We ran DFT (PBEsol) on LaTaO4 (P2/c) and found that its formation enthalpy is -3.30 eV/atom. We ran DFT (PBEsol) on a hcp Cu(10-11) slab (film 7.9 angstroms in thickness) and found that its surface energy σ is 2.08 J m⁻². Measurements on Cu (Fm-3m) find a mean surface energy of 1.78 J/m².